{"formula": "Sb4S3SeTe2", "case": "ultrathin sheet", "xc": "DFT (r2SCAN)", "remark": "doubtful", "E_vac − E_CBM [eV]": 4.40}
{"formula": "YSb3Te6", "case": "ultrathin sheet, on the lattice of BiSb3Te6", "xc": "BLYP", "remark": "doubtful", "E_vac − E_CBM [eV]": 4.03}
{"formula": "MoSSe", "case": "sheet", "xc": "DFT (PBEsol)", "E_vac − E_CBM [eV]": 3.90}
{"formula": "PtTe2", "case": "sheet", "xc": "WC", "E_vac − E_CBM [eV]": 4.08}
{"formula": "SnPtSe4", "case": "sheet, -1.2% uniaxial strain in its plane, at right angles to a shortest lattice vector", "xc": "DFT (r2SCAN)", "E_vac − E_CBM [eV]": 4.75}
{"formula": "Hg3AsSe4I", "case": "sheet, +0.5% biaxial strain in its plane", "xc": "DFT-LDA", "remark": "doubtful", "E_vac − E_CBM [eV]": 3.66}
{"formula": "CoBr2", "case": "ultrathin sheet", "xc": "hybrid DFT (HSE06)", "E_vac − E_CBM [eV]": 3.81}
{"formula": "Sb2Se3", "case": "ultrathin sheet, +1% biaxial strain in its plane", "xc": "DFT (PBEsol)", "E_vac − E_CBM [eV]": 4.54}
{"formula": "SnPbSSe", "case": "ultrathin sheet", "xc": "LAK", "remark": "doubtful", "E_vac − E_CBM [eV]": 2.25}
{"formula": "InGaSe2", "case": "sheet, +3.2% uniaxial strain along a shortest lattice vector", "xc": "DFT-LDA", "remark": "doubtful", "E_vac − E_CBM [eV]": 4.47}
{"formula": "GaTe", "case": "ultrathin sheet", "xc": "rSCAN", "E_vac − E_CBM [eV]": 3.78}
{"formula": "Sb2Te2Se", "case": "ultrathin sheet", "xc": "hybrid DFT (HSE06)", "E_vac − E_CBM [eV]": 3.95}
{"formula": "WTeO", "case": "sheet", "xc": "hybrid DFT (HSE06)", "E_vac − E_CBM [eV]": 3.15}
{"formula": "ZrPtS2Se2", "case": "ultrathin sheet", "xc": "HSE06@PBE", "remark": "doubtful", "E_vac − E_CBM [eV]": 5.03}
{"formula": "Ge2NCl", "case": "ultrathin sheet", "xc": "DFT (PBE)", "E_vac − E_CBM [eV]": 4.02}
{"formula": "In4Se3S", "case": "ultrathin sheet, +1.6% biaxial strain in its plane", "xc": "DFT (r2SCAN)", "remark": "doubtful", "E_vac − E_CBM [eV]": 4.47}
{"formula": "GeBiSbTe4", "case": "ultrathin sheet", "xc": "DFT (PBE)", "remark": "doubtful", "E_vac − E_CBM [eV]": 4.13}
{"formula": "GeSb2SeTe3", "case": "ultrathin sheet, +2% uniaxial strain along a shortest lattice vector, other dimensions held", "xc": "DFT (PBE)", "remark": "doubtful", "E_vac − E_CBM [eV]": 5.34}
{"formula": "GaSe", "case": "sheet", "xc": "optB88-vdW", "E_vac − E_CBM [eV]": 4.33}
{"formula": "In4Te2SeS", "case": "ultrathin sheet, -0.75% uniaxial strain along a shortest lattice vector", "xc": "HSE06@PBE", "remark": "doubtful", "E_vac − E_CBM [eV]": 4.06}
{"formula": "SnSSe", "case": "sheet, +2% biaxial strain in its plane", "xc": "DFT (PBEsol)", "remark": "doubtful", "E_vac − E_CBM [eV]": 5.49}
{"formula": "MoSe2", "case": "ultrathin sheet", "xc": "HSE06@PBE", "E_vac − E_CBM [eV]": 3.32}
{"formula": "SnSe", "case": "sheet", "xc": "DFT-LDA", "remark": "doubtful", "E_vac − E_CBM [eV]": 4.08}
{"formula": "ScSbSeTe2", "case": "ultrathin sheet", "xc": "hybrid DFT (HSE06)", "remark": "doubtful", "E_vac − E_CBM [eV]": 4.03}
{"formula": "PbCl2", "case": "ultrathin sheet", "xc": "DFT (PBEsol)", "E_vac − E_CBM [eV]": 4.27}
{"formula": "GaSbSe2Te", "case": "ultrathin sheet", "xc": "DFT-LDA", "remark": "doubtful", "E_vac − E_CBM [eV]": 5.29}
{"formula": "In3GaTe4", "case": "ultrathin sheet, +4.5% biaxial strain in its plane", "xc": "DFT (PBE)", "E_vac − E_CBM [eV]": 4.64}
{"formula": "CdCl2", "case": "ultrathin sheet", "xc": "hybrid DFT (HSE06)", "E_vac − E_CBM [eV]": 3.59}
{"formula": "GeSb2Te4", "case": "ultrathin sheet", "xc": "vdW-DF-cx", "remark": "doubtful", "E_vac − E_CBM [eV]": 4.23}
{"formula": "Sb2S3", "case": "ultrathin sheet", "xc": "HSE06@PBE", "E_vac − E_CBM [eV]": 3.89}
{"formula": "As", "case": "ultrathin sheet", "xc": "DFT-LDA", "E_vac − E_CBM [eV]": 3.77}
{"formula": "Hf2TiS6", "case": "ultrathin sheet, +1% biaxial strain in its plane", "xc": "vdW-DF", "E_vac − E_CBM [eV]": 5.68}